Task: estimate the PBEsol result for TaFe6Ga (P4/mmm).
Answer: net magnetic moment 1.42 μB per atom

Task: estimate the PBEsol result for La2FeAlSe6 (Fm-3m).
Answer: net magnetic moment 0.24 μB per atom

Q: What does LDA (VWN) give for rhombohedral vanadium telluride VTe2 (R3m) (at 1.5 gigapascals) (remark: doubtful: differences from other cells or methods may come from unequal k-meshes, smearings or other settings)?
A: The net magnetic moment is 0.18 μB per atom.

Task: estimate the LDA result for tetragonal CrAu2Ni intermetallic (I-4m2).
Answer: net magnetic moment 0.00 μB per atom